Computed values

Calculations on one H2 molecule on free-standing monolayer 1H-MoS2 with two neighbouring S vacancies in the upper face with HSE06-D3(BJ) on r²SCAN+rVV10 geometries (remark: r2SCAN+rVV10 missed its lab check on the few such cases measured; one such state, which may not be the lowest) yield an energy relative to the free gas, dissociated and chemisorbed of -1.13 eV. Calculations on one N2 molecule on unsupported monolayer 1H-WS2 with a double S vacancy spanning both faces at the shortest possible distance with rev-vdW-DF2 on r²SCAN+rVV10 geometries (remark: r2SCAN+rVV10 missed its lab check on the few such cases measured; the top is a crossing of two spin states, not a saddle; the spin crossing may be too high; the gas bonds to the opening on its way, and may stay there; the molecule splits and forms again on the way; the molecule can also react with the sheet; partly strain, at r2SCAN+rVV10's lattice constant) yield a permeation TS energy (gas-phase reference) of 0.93 eV and a diffusion barrier through the sheet, starting from the physisorption site of 1.08 eV. Calculations on one HCl molecule on free-standing graphene with a hexagonal pore made by removing one C6 ring with HSE06-D3(BJ) on r²SCAN+rVV10 geometries (remark: r2SCAN+rVV10 missed its lab check on the few such cases measured; one such state, which may not be the lowest) yield an energy relative to the free gas, dissociated and chemisorbed of -4.52 eV. With HSE06-D3(BJ) on r²SCAN+rVV10 geometries, we obtain for one He atom on suspended single-layer 1H-MoS2 with one upper-face S replaced by O (remark: r2SCAN+rVV10 missed its lab check on the few such cases measured; partly strain, at r2SCAN+rVV10's lattice constant) a permeation TS energy (gas-phase reference) of 5.41 eV and a translocation barrier from the upper-side physisorption well of 5.44 eV.